- intermetallic Ru₃RhAl₄ (space group Cmmm, No. 65): DFT (LDA) heat of formation -0.77 eV per atom
- aluminum hafnium oxide Al₂HfO₅ (space group Cmcm, No. 63): DFT-PBEsol heat of formation -3.26 eV per atom
- Cu₂HgSnSe₂Te₂ (space group C2, No. 5): DFT-PBEsol heat of formation -0.18 eV per atom
- intermetallic AgAuIn₂ (space group Amm2, No. 38): PET-OMat-S (machine-learned potential) heat of formation -0.13 eV per atom
- intermetallic Y₂Ir₂Cd (space group Immm, No. 71): LAK (remark: doubtful: it includes the strain energy of another functional's geometry) heat of formation -0.78 eV per atom
- FrLi3S2 (space group P-3m1): PET-MAD-S 1.6 (machine-learned potential) heat of formation -1.13 eV per atom
- cesium beryllium antimonide CsBeSb (space group P6̄m2, No. 187): DFT-r2SCAN heat of formation -0.32 eV per atom
- Zr2Ti3Ir (space group R-3m): rSCAN (remark: doubtful: it includes the strain energy of another functional's geometry) heat of formation -0.49 eV per atom
- Ga₄GeP₂Se (space group I4̄2m, No. 121): SevenNet-0 (machine-learned potential) heat of formation -0.35 eV per atom
- nickel copper arsenide NiCuAs (space group P4/nmm, No. 129): DFT (LDA) (remark: doubtful: it includes the strain energy of another functional's geometry) heat of formation -0.16 eV per atom
- Ga3Al2Bi2Sb3 (space group C2): DFT (LDA) heat of formation -0.09 eV per atom
- Ga2Al4N5P (space group P3m1): revTPSS heat of formation -0.85 eV per atom
- KAuSe (space group Cmcm): DFT-HSE06 heat of formation -0.83 eV per atom
- francium zinc phosphide Fr₄ZnP₂ (space group R3̄m, No. 166): PET-MAD-S 1.6 (machine-learned potential) heat of formation -0.43 eV per atom
- intermetallic TiIrRhSn (space group I4̄m2, No. 119): SevenNet-0 (machine-learned potential) heat of formation -0.66 eV per atom
- Ba4N3F (space group Pm-3m): r2SCAN-L heat of formation -1.01 eV per atom
- intermetallic Cu₇Sn (space group Fm3̄m, No. 225): DFT-HSE06 heat of formation 0.00 eV per atom
- intermetallic ZrScPd₄Zn₆ (space group I4mm, No. 107): DFT-r2SCAN heat of formation -0.48 eV per atom
- BaHOBr (space group P63mc): PBEsol+D3(BJ) (remark: doubtful: it includes the strain energy of another functional's geometry) heat of formation -2.19 eV per atom
- yttrium tungsten oxide Y₆WO₁₂ (space group R3̄, No. 148): DFT-HSE06 heat of formation -3.47 eV per atom [experiment: formation enthalpy = -6694 kJ/mol]
- A15 Ta₃Au: RPA@r2SCAN heat of formation -0.01 eV per atom
- indium gallium aluminum phosphide In₂GaAl₃P₆ (space group C222, No. 21): DFT-r2SCAN heat of formation -0.57 eV per atom
- HfNb₂CN₂ (space group Immm, No. 71): DFT-r2SCAN heat of formation -1.24 eV per atom
- Zn3SeTe2 (space group Pmm2): DFT-PBEsol heat of formation -0.47 eV per atom